Computed values

With PBEsol+SOC, we obtain for L12 Pd₃Cr (Pm3̄m, #221) (-1.5% uniaxial strain along [001]) a total magnetic moment per atom of 0.0 μB per atom. With rVV10, we obtain for O (P4₂/mnm, #136) a total magnetic moment per atom of 1.0 μB per atom. Calculations on Al₄FeMn₃Y₂C₂ (Fmmm, #69) with DFT-PBEsol yield a total magnetic moment per atom of 0.2 μB per atom. With DFT-PBEsol, we obtain for CoCu₂SiSe₄ (I4̄2m, #121) a total magnetic moment per atom of 0.0 μB per atom. Calculations on ErGeS (P4/nmm) with HSEsol yield a total magnetic moment per atom of 1.0 μB per atom. Calculations on CrGa2S4 (P-3m1) (+1.5% biaxial strain in the (0001) plane) with r2SCAN+rVV10 yield a total magnetic moment per atom of 0.5 μB per atom. With DFT-HSE06, we obtain for SrRuO3 (I4/mcm) (+1% uniaxial strain along [001]) a total magnetic moment per atom of 0.4 μB per atom. In the lab, unstrained SrRuO3 (perovskite) shows a saturation moment per atom of 0.32 μB (approximate, ground state). Calculations on Ni4Cu3 (R3) (on the lattice of Pt4Cu3) with rMS-RPBEl yield a total magnetic moment per atom of 0.3 μB per atom.